Q: What does r²SCAN give for monoclinic AlN4Sc2Y (Pm)?
A: The electron band mass is 0.76 mₑ.

Task: estimate the r²SCAN result for orthorhombic ordered Ta0.5Nb2.5V2 (Amm2).
Answer: volume per atom 16.2 Å3/atom

Q: What does N12 give for tetragonal CuPtY2 (P4/mmm)?
A: The D(E) averaged from about 0.2 eV below to about 0.2 eV above E_F is 0.658 states/eV per atom and the ⟨v_F⟩ is 5.677 10⁵ m/s.

Q: What does vdW-DF-C09 give for L12 trinickel silicide?
A: The D(E) averaged from about 0.2 eV below to about 0.2 eV above E_F is 0.554 states/eV per atom and the ⟨v_F⟩ is 1.506 10⁵ m/s.

Q: What does r2SCAN+D3(BJ) give for trigonal ordered MoS1.25Se0.75 (P3m1) (remark: without LO-TO splitting)?
A: The ω_max(Γ) is 467 cm⁻¹.

Q: What does B3PW91 give for rhombohedral Al4As4CaSe (R3m)?
A: The computed smallest valence-to-conduction band gap at the same k-point is 2.334 eV.

Q: What does GGA-PBEsol give for tetragonal EuPtSiSn2 (I4mm)?
A: The formation enthalpy is -0.68 eV per atom.

Q: What does optB88-vdW give for HgInAlTe4 (I-4) (remark: without LO-TO splitting)?
A: The ω_max(Γ) is 307 cm⁻¹.

Q: What does GGA-PBEsol give for hexagonal AgSiSr (P6_3/mmc)?
A: The volume per atom is 24.4 Å3/atom.

Q: What does RPA@r2SCAN give for orthorhombic tungsten carbide (Cmcm) (remark: doubtful: it includes the strain energy of another functional's geometry)?
A: The formation enthalpy is 0.35 eV per atom.
In the lab, WC (simple hexagonal metal sublattice, P-6m2) shows a formation enthalpy of -41 kJ/mol (298 K).

Task: estimate the r²SCAN result for monoclinic CaCd2Pt4Y3 (C2).
Answer: formation enthalpy -1.03 eV per atom

Q: What does GW (G₀W₀@HSE06) give for tetragonal CdCu2GeTe4 (I-42m) (-1.6% uniaxial deformation along [001])?
A: The computed smallest valence-to-conduction band gap at the same k-point is 0.620 eV.

Task: estimate the r²SCAN result for orthorhombic Au3Cu5 (Cmmm) (pressure: 12 GPa).
Answer: volume per atom 13.0 Å3/atom

Task: estimate the r²SCAN result for Pb4Cd2S3Se3 (C2/m) (+2.25% uniaxial strain along [010], other dimensions held).
Answer: lowest zone-centre optic mode frequency (negative when imaginary) -40.39 cm⁻¹

Task: estimate the PET-MAD-S 1.6 (machine-learned potential) result for monoclinic Cl2PbSiSr2 (C2/c) (remark: doubtful: the cell and its end members may not have kept one structure).
Answer: energy of mixing ΔE_mix (reference states: Sr3SiCl2 and Pb3SiCl2, both in space group Immm) -198.4 meV atom⁻¹

Task: estimate the GGA-PBEsol result for ReB2 (R-3m) (remark: without LO-TO splitting).
Answer: ω_max(Γ) 888 cm⁻¹

Q: What does r2SCAN+SOC give for Sc2HfAu (P4/mmm)?
A: The computed band gap E_g is 0.00 eV.

Task: estimate the r2SCAN+SOC result for monoclinic Ca4I2STe (P2/m) (lattice fixed to that of Ba4TeSI2).
Answer: D(E) averaged from about 0.2 eV below to about 0.2 eV above E_F 0.509 states/eV per atom

Task: estimate the r²SCAN result for orthorhombic AgPd2Sr2 (Immm) ([010], [100] shear strain component = +1.5%).
Answer: average nearest-neighbour interatomic distance 2.906 Å, shortest Ag–neighbor distance in the first coordination shell 2.770 Å and maximum first-shell Ag–neighbour separation r_max 2.793 Å

Q: What does GGA-PBEsol give for monoclinic InRb2S4Sc (P2/m) (lattice fixed to that of Rb2YScS4)?
A: The computed band gap E_g is 1.37 eV.

Task: estimate the GGA-PBEsol result for orthorhombic ordered Rb0.5Cs0.5O3 (Cmmm).
Answer: formation enthalpy -0.69 eV per atom

Task: estimate the GGA-PBEsol result for orthorhombic ordered LiTa0.5Nb0.5O3 (Amm2) ((001) biaxial strain, ε = +0.5%).
Answer: lowest zone-centre optic mode frequency (negative when imaginary) 69.09 cm⁻¹, lattice thermal conductivity at 300 K, averaged over x, y and z 4.530 W m⁻¹ K⁻¹ and κ_l,avg (300 K, no isotope scattering) 4.570 W m⁻¹ K⁻¹

Task: estimate the GGA-PBEsol result for BeZnTe2 (Pmn21).
Answer: formation enthalpy -0.36 eV per atom

Q: What does GGA-PBEsol give for rhombohedral Cl6GeNa2Sr (R3) (remark: doubtful)?
A: The electron band mass is 1.77 mₑ.